Calculated properties

- indium zinc oxide (amorphous, 1 In per 5 Zn), Zn atom (bonded to 3 O and 1 H; to 4 O without the defect; 1.86 Å from the defect) at an O vacancy holding two H (charge 0; as two H on metals; the missing O was bonded to 4 Zn; nearest metals Zn at 1.7 Å, Zn at 2.0 Å, Zn at 2.1 Å, Zn at 2.6 Å and In at 3.1 Å): r2SCAN meta-GGA (remark: such values missed their lab check; a learned potential made the glass) ⁶⁷Zn quadrupole coupling C_Q (eQV_zz/h) 30.5 MHz, η_Q 0.10
- α-cristobalite SiO2(101) with a single-silanol surface concentration of 4.9 × 10¹⁴ cm⁻², reaction La-O-H* + InMe3 → La-O-InMe2* + CH4 (next cycle's ligand exchange; following O-H* + LaCp3 → O-La(C5H5)2* + CpH and then O-La(C5H5)2* + H2O → O-La(C5H5)(OH)* + CpH and then O-La(C5H5)(OH)* + H2O → O-La(OH)2* + CpH; the grafted La is bonded to two O and two OH of the surface), 1.63 nm² supercell: RPBE//r2SCAN+rVV10 (remark: r2SCAN+rVV10 missed its lab check on barriers; a higher saddle may lie on the way; the reference surface relaxed to a lower form; the starting fragment isn't quite the equation's) energy barrier relative to the adsorbed reactants 0.64 eV, transition state energy E_TS referenced to the non-interacting reactants 0.56 eV, transition-state energy relative to the adsorbed products 1.74 eV
- RuSi in Pm-3m, Ti on Si's site, rich limits set by the pure elements or spontaneous vacancies, ignoring other compounds: r2SCAN meta-GGA (remark: not checked against measurements) solution energy of Ti under Ru-rich conditions, relative to bulk Ti -1.37 eV, solution energy of Ti under Si-rich conditions, relative to bulk Ti -1.10 eV
- monoclinic HfO2, H_i-Nb_Hf associate, spin magnetic moments of 0 and 1 μB in charge states 0 and -1, respectively: r2SCAN meta-GGA (remark: the host also self-traps holes; such energies were too low in their lab check) vertical emission energy for recombination of a valence band hole with the defect in charge state -1 2.74 eV, Franck-Condon photoionization energy for hole release from charge 0 4.42 eV